Simulation summary

Ca2RuH6 (Fm-3m); r2SCAN meta-GGA; static dielectric constant ε0: 10.9
ordered Sn0.9Si0.1 (R3m), ε_biax = +3% in the (0001) plane, all other strains zero; GGA-PBEsol; theoretical electronic band gap: 0.00 eV
AlBN2 (P-4m2), ε_biax = +1.5% in the (110) plane, all other strains zero; r2SCAN meta-GGA (remark: without LO-TO splitting); maximum zone-center phonon frequency (no LO-TO splitting): 927 cm^-1
ZrPd (P4/nmm); r2SCAN meta-GGA; DOS near EF (about ±0.2 eV): 0.767 states/eV per atom
MoMn5 (C2/m); PBEsol+DMFT; largest lasting magnetic moment of any d shell in the paramagnetic regime: 1.632 μB; largest instantaneous d-shell magnetic moment: 2.495 μB; effective mass enhancement: 2.592
NaAg2ScCl6 (R-3); r2SCAN+D3(BJ); theoretical electronic band gap: 3.30 eV
PSeCl (P3m1); DFT-LDA; volume: 20.7 Å³/atom
Cs2PdO2 (Cmc2_1); MACE-MPA-0 (machine-learned potential); frequency of the lowest Γ-point optical mode (negative values denote imaginary frequencies): 10.93 cm^-1
CsRbH4As2 (Pm); PBEsol+D3(BJ) (remark: doubtful: it includes the strain energy of another functional's geometry); formation energy from the elements: -0.21 eV per atom
Ti2CuAl3 (Cmmm); PET-OMat-S (machine-learned potential); volume: 15.2 Å³/atom
Hf4AsSnN2 (P-6m2), keeping the Hf4AuSnN2 lattice; WC; DOS near EF (about ±0.2 eV): 0.402 states/eV per atom
Cs2MgCdAs2 (P-4m2); HSE06 hybrid DFT; theoretical electronic band gap: 1.22 eV